Cu at the Σ9 (114)[1-10] symmetric tilt grain boundary in bcc W (taking the place of tungsten atoms, 2.35 solute atoms per square nanometre) was studied in r2SCAN + Landauer transport (remark: this method missed its lab check on pure metals' clean boundaries; the functionals differ widely on the added resistance; may not be converged), where its Δγ_GB (specific resistance change from the clean GB) equals 0 fΩ m², its resistance-area product equals 1.32 fΩ m², its average probability of electron reflection equals 53.5 % and its areal Landauer conductance equals 0.4042 ×10¹⁵ S/m².

Zn at the Σ9 (114)[1-10] symmetric tilt boundary in face-centred cubic Cu (taking the place of copper atoms, 3.69 solute atoms per square nanometre) was studied in LAK + Landauer transport (remark: the same calculation in r2SCAN missed its lab check on pure metals' clean boundaries; a lower structure may exist; may not be converged), where its Δγ_GB (specific resistance change from the clean GB) equals 0.017 fΩ m², its resistance-area product equals 0.139 fΩ m², its average probability of electron reflection equals 13.6 % and its areal Landauer conductance equals 0.9767 ×10¹⁵ S/m².

Within PBEsol with spin–orbit coupling + Landauer transport, C at the Σ3(111)[1-10] coherent twin boundary in fcc Ir (interstitial, 5.21 solute atoms/nm²) (remark: the same calculation in r2SCAN missed its lab check on pure metals' clean boundaries; the solute hardly binds there; the solute's site lies off the boundary plane; may not be converged) is found to have a Δγ_GB (specific resistance change from the clean GB) of 0.187 fΩ m², a resistance-area product of 0.325 fΩ m², an average probability of electron reflection of 37.1 % and an areal Landauer conductance of 1.141 ×10¹⁵ S/m².